r²SCAN+rVV10 run on Cu_6 cluster on the clean W-terminated WC(0001) surface, minimum-energy surface-parallel geometry finished: shortest Cu-Cu distance within the cluster = 2.52 Å, shortest distance to a surface W atom = 2.41 Å, net Bader charge on the cluster = -1.41 e, net Hirshfeld spin moment on the cluster = 0.0 μB, adhesion energy against the free cluster frozen in this shape (positive if bound) = 13.40 eV
PBEsol run on a 6-atom Cu cluster on Ti(0001), lowest flat-lying form (remark: the program warned about an electronic state; the slab's magnetism may be an artefact) finished: shortest Cu-Cu distance within the cluster = 2.50 Å, shortest distance to a surface Ti atom = 2.40 Å, net Hirshfeld spin moment on the cluster = 0.0 μB, adhesion energy against the free cluster frozen in this shape (positive if bound) = 12.80 eV
r²SCAN+rVV10 run on 2-atom Cu cluster on Ru(0001), with a full layer of H in fcc hollows, minimum-energy piled-up or vertical arrangement finished: shortest Cu-Cu distance within the cluster = 2.22 Å, shortest distance to a surface H atom = 1.89 Å, net Bader charge on the cluster = 0.13 e, net Hirshfeld spin moment on the cluster = 0.0 μB, adhesion energy against the free cluster frozen in this shape (positive if bound) = 2.18 eV
r²SCAN+rVV10 run on a 5-atom Cu cluster on bare Si(100), with buckled dimers (p(2×2)), lowest heaped or upright form (remark: an atom lies within the surface) finished: shortest Cu-Cu distance within the cluster = 2.37 Å, shortest distance to a surface Si atom = 2.34 Å, net Hirshfeld spin moment on the cluster = 0.0 μB, adhesion energy against the free cluster frozen in this shape (positive if bound) = 10.45 eV
r²SCAN+rVV10 run on Cu_2 cluster on the clean TiN(100) surface, minimum-energy piled-up or vertical arrangement finished: shortest Cu-Cu distance within the cluster = 2.20 Å, shortest distance to a surface N atom = 1.86 Å, net Bader charge on the cluster = -0.17 e, net Hirshfeld spin moment on the cluster = 0.0 μB, adhesion energy against the free cluster frozen in this shape (positive if bound) = 2.30 eV
PBEsol run on a 6-atom Cu cluster on bare cubic TaN(100), distorted, lowest heaped or upright form (remark: a soft, vacancy-free slab, unlike the real crystal) finished: shortest Cu-Cu distance within the cluster = 2.34 Å, shortest distance to a surface N atom = 1.95 Å, net Bader charge on the cluster = -0.39 e, net Hirshfeld spin moment on the cluster = 0.0 μB, adhesion energy against the free cluster frozen in this shape (positive if bound) = 6.89 eV
r²SCAN+rVV10 run on 3-atom Cu nucleus on a Mo(110) substrate, minimum-energy surface-parallel geometry finished: shortest Cu-Cu distance within the cluster = 2.49 Å, shortest distance to a surface Mo atom = 2.45 Å, net Bader charge on the cluster = -0.73 e, net Hirshfeld spin moment on the cluster = 0.0 μB, adhesion energy against the free cluster frozen in this shape (positive if bound) = 8.40 eV
r²SCAN+rVV10 run on 2-atom Cu cluster on bare C54-TiSi2(001), lowest-energy configuration found, surface reaction allowed (remark: it reacts with the surface, and a lower structure may well be missing; the thin slab distorts; the surface is metastable, as it has a lower form) finished: shortest Cu-Cu distance within the cluster = 2.51 Å, shortest distance to a surface Si atom = 2.20 Å, net Bader charge on the cluster = -0.92 e, net Hirshfeld spin moment on the cluster = 0.0 μB, adhesion energy against the free cluster frozen in this shape (positive if bound) = 6.27 eV
r²SCAN+rVV10 run on supported Cu5 cluster on SiO₂(101) in the α-cristobalite phase, terminated with 4.9 Si-H groups/nm², minimum-energy surface-parallel geometry (remark: the program warned about an electronic state; the flat form may be barely stable, or a saddle; the flat form isn't level) finished: shortest Cu-Cu distance within the cluster = 2.29 Å, shortest distance to a surface H atom = 1.67 Å, net Bader charge on the cluster = 0.04 e, net Hirshfeld spin moment on the cluster = 1.0 μB, adhesion energy against the free cluster frozen in this shape (positive if bound) = 1.12 eV
r²SCAN+rVV10 run on cluster of 4 copper atoms on adsorbate-free CoSi₂(111) whose surface is a Si-Co-Si trilayer, minimum-energy surface-parallel geometry (remark: the flat form isn't level) finished: shortest Cu-Cu distance within the cluster = 2.43 Å, shortest distance to a surface Si atom = 2.31 Å, net Bader charge on the cluster = -0.06 e, net Hirshfeld spin moment on the cluster = 0.0 μB, adhesion energy against the free cluster frozen in this shape (positive if bound) = 12.59 eV
r²SCAN+rVV10 run on 4-atom Cu nucleus on a Pt(111) substrate, minimum-energy surface-parallel geometry (remark: the program warned about an electronic state) finished: shortest Cu-Cu distance within the cluster = 2.46 Å, shortest distance to a surface Pt atom = 2.48 Å, net Bader charge on the cluster = 0.98 e, net Hirshfeld spin moment on the cluster = 0.0 μB, adhesion energy against the free cluster frozen in this shape (positive if bound) = 9.38 eV
r²SCAN+rVV10 run on Cu_n cluster (n = 5) on Si₀.₅Ge₀.₅(100)-(2×1) precovered with one H per dimerized surface atom, minimum-energy piled-up or vertical arrangement finished: shortest Cu-Cu distance within the cluster = 2.29 Å, shortest distance to a surface H atom = 1.59 Å, net Bader charge on the cluster = -0.07 e, net Hirshfeld spin moment on the cluster = 0.5 μB, adhesion energy against the free cluster frozen in this shape (positive if bound) = 4.86 eV
r²SCAN+rVV10 run on a 6-atom Cu cluster on 4H-SiC(0001), with one H on each top Si atom, lowest flat-lying form finished: shortest Cu-Cu distance within the cluster = 2.34 Å, shortest distance to a surface H atom = 1.59 Å, net Bader charge on the cluster = 0.02 e, net Hirshfeld spin moment on the cluster = 0.0 μB, adhesion energy against the free cluster frozen in this shape (positive if bound) = 1.58 eV
r²SCAN+rVV10 run on Cu_3 cluster on the clean InP(110) surface, minimum-energy surface-parallel geometry (remark: may include a change of the surface itself; an atom lies within the surface; the flat form isn't level) finished: shortest Cu-Cu distance within the cluster = 2.36 Å, shortest distance to a surface P atom = 2.19 Å, net Bader charge on the cluster = 0.37 e, net Hirshfeld spin moment on the cluster = 0.0 μB, adhesion energy against the free cluster frozen in this shape (positive if bound) = 6.35 eV
r²SCAN+rVV10 run on a 5-atom Cu cluster on bare GaAs(110), lowest flat-lying form (remark: may include a change of the surface itself; an atom lies within the surface; the flat form isn't level) finished: shortest Cu-Cu distance within the cluster = 2.38 Å, shortest distance to a surface As atom = 2.36 Å, net Bader charge on the cluster = 0.58 e, net Hirshfeld spin moment on the cluster = 0.0 μB, adhesion energy against the free cluster frozen in this shape (positive if bound) = 9.06 eV
r²SCAN+rVV10 run on a 6-atom Cu cluster on bare rutile TiO2(110), lowest heaped or upright form (remark: depends on the slab's thickness) finished: shortest Cu-Cu distance within the cluster = 2.32 Å, shortest distance to a surface O atom = 1.97 Å, net Bader charge on the cluster = 1.61 e, net Hirshfeld spin moment on the cluster = 0.0 μB, adhesion energy against the free cluster frozen in this shape (positive if bound) = 6.39 eV